* pristine TiN(100), Cl atom (in Cl3Si; bonded to Si, and to Ti of the surface; one of 4 alike) of the adsorbed product of the step Si2Cl6 → SiCl3* + SiCl3* (SiCl3 = trichlorosilyl), coverage 0.86 per nm²: r2SCAN+rVV10 (remark: the product may have lower forms) interatomic distance between bonded Cl and Si atoms 2.19 angstrom, Cl–Ti bond length to the surface 2.70 angstrom, vertical position with respect to the top non-H surface atom prior to adsorption 2.6 angstrom
* hydroxylated cubic bixbyite In2O3(111) (3.4 bridging OH/nm²), Cl atom (in Cl5Si2; bonded to Si; one of 4 alike) of the adsorbed product of the step O-H* + Si2Cl6 → O-Si(SiCl3)Cl2* + HCl (SiCl3 = trichlorosilyl), coverage 0.56 per nm²: r2SCAN+rVV10 (remark: the product may have lower forms) interatomic distance between bonded Cl and Si atoms 2.04 angstrom, vertical position with respect to the top non-H surface atom prior to adsorption 2.2 angstrom